Calculated properties

Formula  Symmetry  System  Method  Electronic density of states near the Fermi level (within about 0.4 eV) [states/eV per atom]
Ta$_2$PdS$_6$  C2/m, no. 12  -  r2SCAN+D3(BJ)+SOC  0.098
ZrAu$_2$Ga  Fm$\bar{3}$m, no. 225  Cu$_{Au}$ center, 1-in-16 replacement  GGA-PBEsol  0.360
hexagonal pentaniobium trisilicide  -  Hf$_{Nb}$ center (8-fold site), 5% Hf-doped  r2SCAN meta-GGA  0.683
Ta$_3$Mo$_5$  Im$\bar{3}$m, no. 229  W$_{Mo}$ center (next to 8 Mo), 1-in-20 replacement  TM  0.592